Computed values

| crystal | case | functional | remark | Co 2p3/2 BE shift from the substrate signal [eV] |
|---|---|---|---|---|
| clean Co(0001) surface | surface Co atom (bonded to 9 Co, and to Cl of the adsorbate; level with the adsorbate-free surface's top heavy atom; one of 6 alike) beside reacted SOCl2 (split into S (on Co), O (on Co) and 2 × Cl (on Co)), areal coverage of 1.19 per square nanometer | PBEsol ΔSCF on r2SCAN+rVV10 geometries | other products may be lower; about the mean of a spin-split line | -0.18 |